## reaction Ni(tmeda)Cl* + Al(C2H5)3Cl* → Ni(tmeda)(C2H5)Cl* + Al(C2H5)2Cl* on Al-terminated Ni2Al3(10-11), tmeda: tetramethylethylenediamine
RPBE//rev-vdW-DF2 results
remark: the path may rise further; only an estimate, as no saddle converged
ΔE‡ from the separately adsorbed reactants: 1.62 eV

## α-quartz SiO2, (Sn_Si + Vac_Si) complex, total spin moment of 0 μB in the -2 charge state and 1 μB in the -3 charge state
HISS results
remark: the same atoms are lower as another defect; a lower electronic state was found; it has rearranged away from the named sites; one charge is never the lowest (negative U); an unsure charge correction; such values missed their lab check
reorganisation energy λ for q = -2, starting at the q = -3 equilibrium geometry: 6.46 eV